Calculated properties

ωB97M-V/SMD//B3LYP-D4 predicts that intermediate 1 for Si-N scission in Si(OH)3-NH2 (Si3N4 cluster model) by aqueous OH⁻ (3 further explicit waters, etchant at 1 mol/L, associative path; at this point: adduct) has a Si(central)–N(leaving) Wiberg index of 0.71, an IAO charge on the central Si atom of 1.82 e and a partial charge on the leaving nitrogen from intrinsic atomic orbital analysis of -1.01 e.

ωB97M-V/SMD//B3LYP-D4 predicts that the second Si–N cleavage intermediate of Si(NH2)3-NHSi(OH)3 (SiN_x cluster model) in aqueous medium with HF as the attacking reagent (3 further explicit waters, etchant at 1 mol/L, associative path; at this point: adduct) has a Si(central)–N(leaving) Wiberg index of 0.52, an IAO charge on the central Si atom of 1.78 e, a partial charge on the leaving nitrogen from intrinsic atomic orbital analysis of -0.97 e and a Si–F Wiberg index for the newly created bond of 0.50.

ωB97M-V/SMD//B3LYP-D4 gives the second intermediate in the aqueous cleavage of the Si-N bond of Si(NHSiH3)2F-NHSiH3 (a cluster model of silicon nitride) by water (helped by F⁻) (3 further explicit waters, etchant at 1 mol/L, associative path; at this point: adduct) a Si(central)–N(leaving) Wiberg index of 0.36, an IAO charge on the central Si atom of 1.79 e, a partial charge on the leaving nitrogen from intrinsic atomic orbital analysis of -0.95 e and a Si–O Wiberg index for the newly created bond of 0.71.

ωB97M-V/SMD//B3LYP-D4 gives the fourth transition state in the aqueous cleavage of the Si-N bond of Si(NH2)2F-NHSiH3 (a cluster model of silicon nitride) by water (helped by H2SO4) (3 further explicit waters, etchant at 1 mol/L, its parts already together, associative path; at this point: H transfer) a Si(central)–N(leaving) Wiberg index of 0.69, an IAO charge on the central Si atom of 1.79 e and a partial charge on the leaving nitrogen from intrinsic atomic orbital analysis of -1.19 e.

ωB97M-V/SMD//B3LYP-D4 predicts that the first transition state in the aqueous cleavage of the Si-N bond of Si(OH)3-NH2 (a cluster model of silicon nitride) by two HF (3 further explicit waters, etchant at 1 mol/L, its parts already together, associative path; at this point: Si-F forms and H transfer) has a Si(central)–N(leaving) Wiberg index of 0.50, an IAO charge on the central Si atom of 1.91 e, a partial charge on the leaving nitrogen from intrinsic atomic orbital analysis of -0.78 e and a Wiberg index for the partially formed Si-F bond of 0.18.

ωB97M-V/SMD//B3LYP-D4 gives the second intermediate in the aqueous cleavage of the Si-N bond of Si(NH2)3-N(SiH3)2 (a cluster model of silicon nitride) by H3PO4 with H3O⁺ (3 further explicit waters, etchant at 1 mol/L, its parts already together, associative path; at this point: adduct) a Si(central)–N(leaving) Wiberg index of 0.77, an IAO charge on the central Si atom of 1.77 e, a partial charge on the leaving nitrogen from intrinsic atomic orbital analysis of -1.33 e and a Si–O Wiberg index for the newly created bond of 0.73.

ωB97M-V/SMD//B3LYP-D4 gives the second transition state in the aqueous cleavage of the Si-N bond of Si(NH2)-NH at a corner of the cage Si4(NH)6, whose other corners bear H (a cluster model of silicon nitride) by OH⁻ (3 further explicit waters, etchant at 1 mol/L, associative path; at this point: Si-N breaks and H transfer) a Si(central)–N(leaving) Wiberg index of 0.45, an IAO charge on the central Si atom of 1.67 e and a partial charge on the leaving nitrogen from intrinsic atomic orbital analysis of -1.07 e.

ωB97M-V/SMD//B3LYP-D4 gives the first transition state in the aqueous cleavage of the Si-N bond of Si(OSiH3)3-NHSiH3 (a cluster model of silicon oxynitride) by HF with H3O⁺ (3 further explicit waters, etchant at 1 mol/L, its parts already together, associative path; at this point: Si-F forms and 2 H transfers) a Si(central)–N(leaving) Wiberg index of 0.53, an IAO charge on the central Si atom of 1.89 e, a partial charge on the leaving nitrogen from intrinsic atomic orbital analysis of -0.95 e and a Wiberg index for the partially formed Si-F bond of 0.15.

ωB97M-V/SMD//B3LYP-D4 gives the second transition state in the aqueous cleavage of the Si-N bond of Si(NH2)(OH)2-NH2 (a cluster model of silicon nitride) by water (3 further explicit waters, in pure water, associative path; at this point: H transfer) a Si(central)–N(leaving) Wiberg index of 0.43, an IAO charge on the central Si atom of 1.78 e and a partial charge on the leaving nitrogen from intrinsic atomic orbital analysis of -0.76 e.

ωB97M-V/SMD//B3LYP-D4 gives the second transition state for Si-N bond cleavage in the silicon nitride cluster model Si(NH2)(OH)2-NH2 by HF in water (3 further explicit waters, etchant at 1 mol/L, associative path; at this point: Si-N breaks) a Si(central)–N(leaving) Wiberg index of 0.09, an IAO charge on the central Si atom of 1.94 e and a partial charge on the leaving nitrogen from intrinsic atomic orbital analysis of -0.86 e.

ωB97M-V/SMD//B3LYP-D4 predicts that the intermediate in the aqueous cleavage of the Si-N bond of Si(NHSiH3)3-NH2 (a cluster model of silicon nitride) by NH2OH (by its O) (3 further explicit waters, etchant at 1 mol/L, associative path; at this point: adduct) has a Si(central)–N(leaving) Wiberg index of 0.40, an IAO charge on the central Si atom of 1.69 e, a partial charge on the leaving nitrogen from intrinsic atomic orbital analysis of -0.76 e and a Si–O Wiberg index for the newly created bond of 0.51.

ωB97M-V/SMD//B3LYP-D4 gives the third transition state in the aqueous cleavage of the Si-N bond of Si(NH2)3-NHSiH3 (a cluster model of silicon nitride) by H3PO4 (3 further explicit waters, etchant at 1 mol/L, associative path; at this point: 2 H transfers) a Si(central)–N(leaving) Wiberg index of 0.60, an IAO charge on the central Si atom of 1.75 e and a partial charge on the leaving nitrogen from intrinsic atomic orbital analysis of -1.06 e.

ωB97M-V/SMD//B3LYP-D4 gives the third intermediate in the aqueous cleavage of the Si-N bond of Si(NH2)2F-NHSiH3 (a cluster model of silicon nitride) by HF (2 further explicit waters, etchant at 1 mol/L, associative path; at this point: adduct) a Si(central)–N(leaving) Wiberg index of 0.49, an IAO charge on the central Si atom of 1.86 e, a partial charge on the leaving nitrogen from intrinsic atomic orbital analysis of -0.97 e and a Si–O Wiberg index for the newly created bond of 0.60.

ωB97M-V/SMD//B3LYP-D4 gives the second transition state in the aqueous cleavage of the Si-N bond of SiF3-N(SiH3)2 (a cluster model of silicon nitride) by HF with H3PO4 (3 further explicit waters, etchant at 1 mol/L, its parts already together, associative path; at this point: 2 H transfers) a Si(central)–N(leaving) Wiberg index of 0.62, an IAO charge on the central Si atom of 2.02 e and a partial charge on the leaving nitrogen from intrinsic atomic orbital analysis of -1.22 e.

ωB97M-V/SMD//B3LYP-D4 predicts that the intermediate in the aqueous cleavage of the Si-N bond of Si(NHSiH3)3-NH2 (a cluster model of silicon nitride) by water (3 further explicit waters, in pure water, associative path; at this point: adduct) has a Si(central)–N(leaving) Wiberg index of 0.34, an IAO charge on the central Si atom of 1.72 e, a partial charge on the leaving nitrogen from intrinsic atomic orbital analysis of -0.77 e and a Si–O Wiberg index for the newly created bond of 0.67.

ωB97M-V/SMD//B3LYP-D4 gives the fourth transition state in the aqueous cleavage of the Si-N bond of Si(NH2)3-NHSiF3 (a cluster model of silicon nitride) by HF (3 further explicit waters, etchant at 1 mol/L, associative path; at this point: Si-N breaks) a Si(central)–N(leaving) Wiberg index of 0.07, an IAO charge on the central Si atom of 1.85 e and a partial charge on the leaving nitrogen from intrinsic atomic orbital analysis of -1.25 e.